With r2SCAN with semicore states, we obtain for a Zn atom (bonded to 5 O at 1.97 to 2.44 Å) in amorphous gallium-zinc oxide (1:5 Ga:Zn) (defect-free quenched configuration #7) (remark: such values missed their lab check; a learned potential made the glass) a QCC C_Q for Zn-67 of 7.0 MHz. With HSE, we obtain for a defect pair of a N-for-O substitution and a La-for-Zr substitution (N_O–La_Zr) in monoclinic ZrO2 (P2_1/c, No. 14) (charge +1, spin 1/2, on the O site with 3 Zr at a mean 2.09 Å, about C1 symmetry, nucleus: O with 3 Zr at 2.08 to 2.17 Å, 2.62 Å from the atom with the most spin) an isotropic ¹⁷O hyperfine constant A_iso of -5.13 MHz, an A_dip(¹⁷O) (A∥ = A_iso + 2A_dip) of -4.90 MHz, a ¹⁷O quadrupolar coupling constant CQ of 0.69 MHz, an asymmetry of the EFG tensor of 0.78, a Voronoi atomic spin population ρ of 0.030 electrons and a site-projected net spin of s character (PAW sphere) of 0.001 electrons. With PBEsol ΔSCF on r2SCAN+rVV10 geometries, we obtain for a C atom (bonded to 3 H and N) of intact adsorbed HNEtMe on hydroxylated m-HfO2(-111) slab with 2.3 singly coordinated and 2.3 bridge-bonded OH groups per nm² of surface (adsorbed at a surface density of 0.76 × 10¹⁴ per cm²) (remark: its lab check passed, but had no case like this) a C 1s core-level binding energy (CLBE, from the surface's pre-adsorption vacuum level, aligned to one measured peak) of 290.52 eV. With rev-vdW-DF2, we obtain for H2 adsorbed on Ru/Si-terminated CsCl-type RuSi(110) precovered with 15.4 F per nm² (0.97 nm² cell) (remark: the surface itself rearranges; the layer rearranges into a lower form than its reference; an adsorbed state may be short-lived; the layer has a lower arrangement that the search missed; the search may have missed a lower arrangement of the layer; may include a further rebuilding of the surface; the layer is metastable) a net atoms-in-molecules (AIM) charge of the adsorbate of 0.03 e, a work function shift upon adsorption of -0.09 eV and a highest unscaled harmonic adsorbate frequency ω_max of 2523 1/cm. With PBEsol ΔSCF on r2SCAN+rVV10 geometries, we obtain for a surface N atom (bonded to 3 Al, and to Sn of the adsorbate; 0.1 Å above the adsorbate-free surface's top heavy atom) beside reacted Sn(NMe2)4 (split into C4H12N2Sn (on Al and N), C2H6N (on Al and N) and C2H6N (on Al)) on bare (10-10) face of AlN (adsorbed at a surface density of 0.59 × 10¹⁴ per cm²) (remark: its lab check passed, but had no case like this; other products may be lower) a N 1s core-level binding energy (CLBE, from the surface's pre-adsorption vacuum level, aligned to one measured peak) of 401.02 eV and a N 1s CLS relative to the substrate component of -0.33 eV. With r2SCAN molecular dynamics, we obtain for one impact of a neutral 25 eV Ar atom on α-cristobalite SiO2(101) with 4.9 single silanols per nm², after adding 2.5 HCl per nm² (incident along the normal, aimed at a point 0.1 Å from the highest Si atom, on a line that passes 1.16 Å from H 0.5 Å above the top and 0.81 Å from O 0.1 Å below the top, slab at 0 K, depths below the host's highest atom, negative above it) (remark: the total energy wasn't well conserved; one trajectory, not a mean) an Ek(slab) after 346 fs of 4.66 eV and an Ek(slab) after 508 fs of 2.73 eV. With LAK on r2SCAN geometries, we obtain for an O atom (bonded to 2 In and 2 Zn at 1.98 to 2.35 Å) in amorphous In-Ga-Zn-O (In:Ga:Zn = 3:2:1) (defect-free quenched configuration #3) (remark: such values missed their lab check; a learned potential made the glass) a C_Q(¹⁷O) of -2.34 MHz. With r2SCAN on r2SCAN+rVV10 geometries, we obtain for a Zn atom (in CH3Zn; bonded to C, and to Cl of the surface) of reacted ZnMe2 (split into CH3ClZn (with Cl from the slab, with no bond to the surface) and CH3 (on Si)) on Cl–Si(100)(2×1) with one Si–Cl bond per dimer atom (adsorbed at a surface density of 0.85 × 10¹⁴ per cm²) (remark: other products may be lower) a net Bader charge of the zinc atom in the ground state of 0.89 e, a final-state partial charge on Zn from Bader analysis, including the charge of the core hole of 1.46 e and an increase in the adsorbate's Bader electron population with the core hole (an overestimate of the charge transfer) of 0.28. Calculations on the reaction CH3CH(CH3)NCHCH3* → CH3CH(CH3)NCCH3* + H* on Co/Si-terminated CoSi2(110) with harmonic transition-state theory on rev-vdW-DF2 (remark: this method missed its lab check on barriers) yield a decadic logarithm of the forward rate coefficient in s⁻¹ at 200 °C of 9.6, a decadic logarithm of the forward rate coefficient in s⁻¹ at 300 °C of 10.3, a decadic logarithm of the forward rate coefficient in s⁻¹ at 400 °C of 10.7, a log10 of the reverse reaction rate per site in s⁻¹ at unit coverages and 300 °C of 8.6 and a log10 of the reactive sticking coefficient at 300 °C of 0.0. Calculations on ZnO in the P63mc structure containing 5.9×10²⁰ bismuth impurities per cubic centimeter on 1.39% of the zinc lattice positions (regularly spaced neutral dopants, constrained to the pristine r2SCAN cell) with r²SCAN (remark: not checked against measurements) yield a spin-orbit correction to the Fermi energy measured from the conduction band minimum of the undoped host with rigid bands at the same electron density of 0.000 eV. Calculations on a defect pair of Li in an interstitial position and a Li-for-Ga substitution (Li_i–Li_Ga) in GaN (charge +1, spin 1, about Cs symmetry, nucleus: Ga with 4 N at 1.92 to 1.94 Å, 1.94 Å from the atom with the most spin, mean of 2 alike) with HSE (remark: the isotropic part lacks core polarization) yield a smallest-magnitude principal value of the ⁶⁹Ga hyperfine tensor of -51.0 MHz, a ⁶⁹Ga A-tensor eigenvalue of intermediate magnitude of -52.9 MHz and a ⁶⁹Ga principal hyperfine coupling constant (largest in magnitude) of -53.3 MHz. With GGA-PBEsol, we obtain for Pt4 cluster adsorbed on clean RuAl(110) (most stable structure located, not reacted with the substrate) (remark: the same calculation in r2SCAN+rVV10 missed its lab check; a larger cell may hold a lower, longer shape; the program warned about an electronic state) a per-atom atomization energy of the supported cluster, to free atoms and the bare surface of 6.29 eV. With PBE0-D3(BJ)//ωB97X-D3(BJ), we obtain for the gas-phase reaction Hf(MeCp)2(CH3)2 + SiF(OH)(OSiH3)2 → Hf(OSiF(OSiH3)2)(MeCp)2(CH3) + CH4 (second reactant: a molecular model of a silanol beside a fluoride; surface modeled: silica) (remark: not checked against measurements) a heat of reaction ΔH at 298 K of -213.8 kJ/mol. With r²SCAN, we obtain for an excess helium atom in a-Ti42Si8N50 (one supercell, rate-limiting saddle of the lowest-barrier percolating path, Ti at 1.96 Å and N at 2.17 and 2.25 Å nearby, without ZPE) (remark: not checked against measurements; a cell of the glass isn't fully settled; the settled glass's own saddles weren't calculated, which makes the barrier unsure; for H in metallic glasses such barriers are mostly above the measured ones; a learned potential made the glass) a permeation activation energy E_perm per helium atom, from the gas phase of 1.88 eV. With ωB97M-V//ωB97X-D3(BJ), we obtain for the reactant complex of the gas-phase ligand exchange IrCl(CO)3 + Al(C2H5)3 → Ir(C2H5)(CO)3 + Al(C2H5)2Cl (singlet) (remark: not checked against measurements) a relative enthalpy at 298 K (vs. separated reactants) of -63.3 kJ/mol. With HSE, we obtain for N substituting for O near the a-Al2O3/a-InGaZnO4 interface (site with 2 Al and 2 In neighbors in amorphous Al2O3, 0.4 Å away from interface 2) (remark: one site in one model; a metastable level; includes a wider rearrangement of the stack; not converged with the cell's size; this method missed its lab check) a (+3/+2) charge transition level above the a-InGaZnO4 VBM of 1.55 eV, a CTL (+3/+2) depth below the a-InGaZnO4 CBM of 1.08 eV, a (+3/+2) charge transition level above the a-Al2O3 VBM of 1.40 eV and a CTL (+3/+2) depth below the a-Al2O3 CBM of 4.04 eV.